r²SCAN gives tetragonal PaP$_{2}$ (P4/nmm) a formation enthalpy of -1.16 eV/atom.

r²SCAN gives L21 Ni$_{2}$MnIn (100) (outermost layer 2 Ni, subsurface MnIn and, on the other side, outermost layer MnIn, subsurface 2 Ni) a surface energy averaged over both terminations of 1.90 J m-2 and a mean direction-averaged surface stress (tensile positive) of 2.1 N/m.

HSE06 gives monoclinic NbS$_{2}$Br$_{2}$ (C2/m) a calculated E$_{g}$ (1L) of 2.62 eV.

HSE06 predicts that Cd replacing Ga in wurtzite GaN (P6$_{3}$mc) has a net spin moment at charge 0 of 1 Bohr magnetons and a net spin moment at charge -1 of 0 Bohr magnetons.

r²SCAN+rVV10 predicts that CaAl2Si2-type BaCd$_{2}$As$_{2}$ (10$\bar{1}$1) (outermost layer Cd, subsurface As, from the bulk band edges) has an electron affinity of 3.07 eV.

r²SCAN predicts that a neutral Mg vacancy in MgSnN2 (Pna21) (Mg-rich) has an unrelaxed defect formation energy of 7.70 eV and a total magnetic moment change ΔM of 2 Bohr magnetons.

r²SCAN predicts that cubic Sr$_{4}$MgFe$_{3}$O$_{12}$ (Im$\bar{3}$m) has a net magnetization of 0.53 T and an electron spin polarisation at ε$_{F}$ of -31 %.

r²SCAN with HSE06 band edges gives Au on Zr's site in ZrO2 (Pca21) a PL FWHM (300 K, hole capture, initial charge -2) of 0.64 eV.